First-principles data

compound & space group & functional & result \\
\hline
Rh2Sc3Y & Pmc21 & r²SCAN & ε_1 at 633 nm 0.00; imaginary part of the dielectric constant at a wavelength of 633 nm 17 \\
AgBr2Cl6 & C2/c & HSE06 & calculated lowest direct bandgap 1.38 eV \\
C13H12Cl2O5 & P21 & r²SCAN+rVV10 & electron effective mass in a direction tilted 5 degrees from the c axis 2.8 mₑ; electron m* (∥ b) 4.6 mₑ; electron eff. mass (5° off the (100) normal) 24 mₑ \\
BaBi2K2Pb & Pmc21 & r²SCAN+rVV10 & E above hull 12 meV per atom; atomization energy per atom 2.71 eV atom⁻¹; density ρ 5.83 g cm⁻³; formation energy with SOC -0.666 eV atom⁻¹ \\
HfTi3Fe2 & P4/mmm & r²SCAN & μ_0M 0.044 T; degree of spin polarisation at the Fermi energy -1 % \\
O2S2SnSr2 & C2/m & r²SCAN & effective mass of electrons 0.72 mₑ \\
ScTe4Y3 & Cmmm & r²SCAN+rVV10 & ρλ figure of merit along the worst transport axis 13.6 ×10⁻¹⁶ Ω m² \\
BrCrI2 & C2/m & r²SCAN+U+rVV10 & local magnetic moment on Cr 3.04 Bohr magnetons; local magnetic moment on I -0.10 Bohr magnetons; local magnetic moment on Br -0.06 Bohr magnetons \\
Ag2CsEuTe4 & P4mm & r²SCAN+rVV10 & μ_0M 0.31 T; degree of spin polarisation at the Fermi energy 74 % \\
Ce2S6Tl & Immm & r²SCAN+rVV10 & magnetic moment per atom 0.11 Bohr magnetons per atom \\
Ir2Nb3V3 & R32 & r²SCAN & DOS(E_F) (with SOC) 0.53 per eV per atom; cohesive energy per atom with spin-orbit coupling (SOC) 6.20 eV atom⁻¹ \\
B3NiW3 & Cmcm & r²SCAN & formation energy from the elements -0.44 eV atom⁻¹ \\